Simulation summary

1. CuIn2AsS2 (space group I-4m2), (100) surface, 8.1 Å film: rev-vdW-DF2 CBM depth below vacuum 4.68 eV